Computed values

Q: What does DFT-r2SCAN give for Cu₄Pd₅Ti (space group P4/mmm, No. 123)?
A: The density of states at the Fermi level is 0.41 per eV per atom.

Q: What does DFT-r2SCAN give for Zn₃Ba₄Si₅ (space group P6̄m2, No. 187)?
A: The density of states at the Fermi level is 0.39 per eV per atom.

Q: What does DFT-r2SCAN give for AlNiY₄ (space group P2₁/m, No. 11)?
A: The density of states at the Fermi level is 0.80 per eV per atom.

Task: estimate the DFT-r2SCAN result for Ga₉Rh₄Sc₁₁ (space group Cmmm, No. 65).
Answer: density of states at the Fermi level 0.50 per eV per atom